r2SCAN+rVV10 predicts that the band of the rock of CH3 bonded to Si (the highest in wavenumber of 3 such; 3 modes per cell) at the reacting site after the step Si-H* + SiMe3(NMe2) → Si-SiMe3* + HNMe2 on H–Si(110) (one Si–H bond per surface Si) (1.3 nm² cell) (remark: not checked against measurements; this method's intensities are noisy on Si and Ge, and weak ones by twofold or more; the product may have lower forms) has a surface-normal component of the infrared intensity per cell of 93 km/mol.
rev-vdW-DF2 gives the band of the torsion of CH3 bonded to N (mixed with the rock of CH3 bonded to N; the higher in wavenumber of 2 such; 2 modes per cell) at the reacting site after the step N-H* + HfCp(NMe2)3 → N-Hf(C5H5)(NMe2)2* + HNMe2 on β-Si3N4(0001) with 6.0 NH2/nm² and 6.0 NH/nm² (1.5 nm² cell) (remark: not checked against measurements; the product may have lower forms; less sure, as it couples to atoms that were held) a surface-normal component of the infrared intensity per cell of 8.8 km/mol.
GGA-PBEsol predicts that the band of the C-C stretch of CH bonded to two C and Hf (mixed with the skeletal bend at Hf bonded to five C, N and two O; the lower in wavenumber of 2 such; one mode per cell) at the reacting site after the step O-H* + O-Hf(C5H5)(NMe2)2* → (O)2Hf(C5H5)(NMe2)* + HNMe2 (earlier: HfCp(NMe2)3 binds at O-H and loses NMe2 as HNMe2) on SiO2 (amorphous, surface OH: 4.1 nm⁻²) (1.5 nm² cell) (remark: not checked against measurements; one small patch, and a learned potential made the glass; the product may have lower forms) has a surface-normal component of the infrared intensity per cell of 5.9 km/mol.
r2SCAN+rVV10 gives the band of the O-H stretch of OH bonded to three Zn (2 modes per cell) at the reacting site before the step O-H* + SiMe3(NMe2) → O-SiMe3* + HNMe2 on hydroxylated wurtzite ZnO(0001), with 5.6 bridging OH per nm² (1.1 nm² cell) (remark: not checked against measurements; the slab has an unscreened polarization field) a surface-normal component of the infrared intensity per cell of 3.4 km/mol.
r2SCAN+rVV10 gives the band of the antisymmetric deformation of CH3 bonded to N (11 modes per cell) at the reacting site after the step Si-H* + Hf(NMe2)4 → Si-Hf(NMe2)3* + HNMe2 on (2×1)-reconstructed Si0.5Ge0.5(100) surface with each dimer atom capped by a single H (1.2 nm² cell) (remark: not checked against measurements; this method's intensities are noisy on Si and Ge, and weak ones by twofold or more; one random arrangement of the alloy; the product may have lower forms) a surface-normal component of the infrared intensity per cell of 20 km/mol.
r2SCAN+rVV10 gives the band of the symmetric Mo-F stretch of F bonded to Mo (mixed with the bend of OH bonded to two Al; one mode per cell) at the reacting site after the step O-H* + O-MoF5* → (O)2MoF4* + HF (earlier: MoF6 binds at O-H and loses F as HF) on hydroxylated alpha-Al2O3 (0001) carrying 15.3 × 10¹⁴ bridging OH/cm² (1.4 nm² cell) (remark: not checked against measurements; the product may have lower forms; less sure, as it couples to atoms that were held) a surface-normal component of the infrared intensity per cell of 47 km/mol.
GGA-PBEsol predicts that the band of the umbrella of CH3 bonded to C (one mode per cell) at the reacting site after the step OH* + EtSH → SEt* + H2O on hydroxylated (-111) surface of monoclinic HfO2 with 2.3 terminal OH/nm² and 2.3 bridging OH/nm² (1.3 nm² cell) (remark: not checked against measurements; the product may have lower forms) has a surface-normal component of the infrared intensity per cell of 0.0 km/mol.
rev-vdW-DF2 gives the band of the Si-O stretch of O bonded to three Mg and Si (one mode per cell) at the reacting site after the step O-H* + SiMe3(NMe2) → O-SiMe3* + HNMe2 on hydroxylated MgO(111), with 13.1 bridging OH per nm² (0.9 nm² cell) (remark: not checked against measurements; the product may have lower forms) a surface-normal component of the infrared intensity per cell of 130 km/mol.
GGA-PBEsol gives the band of the Ge-H stretch of GeH bonded to three Ge (4 modes per cell) on Ge(100)-(2×1) with coadsorbed OH and H (one pair per dimer, all OH along one edge of the dimer row) (1.3 nm² cell) (remark: not checked against measurements) a surface-normal component of the infrared intensity per cell of 69 km/mol.
rev-vdW-DF2 predicts that the band of the skeletal bend at B bonded to two F and Ru (the higher in wavenumber of 2 such; one mode per cell) at the reacting site before the step F* + BF2* → BF3 (earlier: BF3 dissociates at its bond to F) on bare Ru(0001) surface (1.0 nm² cell) (remark: not checked against measurements) has a surface-normal component of the infrared intensity per cell of 11 km/mol.
rev-vdW-DF2 gives the band of the symmetric C-H stretch of CH3 bonded to N (one mode per cell) at the reacting site after the step N-H* + Hf(NEtMe)4 → N-Hf(NEtMe)3* + HNEtMe on NH2/H-terminated AlN(10-10) (one NH2 on each surface Al, one H on each surface N) (0.9 nm² cell) (remark: not checked against measurements; the product may have lower forms) a surface-normal component of the infrared intensity per cell of 0.7 km/mol.